vdW-DF-cx run on CsPdRbSe2 (space group C2/m) (remark: doubtful: it includes the strain energy of another functional's geometry) finished: alloy formation enthalpy from the Immm parent compounds Rb2PdSe2 and Cs2PdSe2 = 5.509 meV atom⁻¹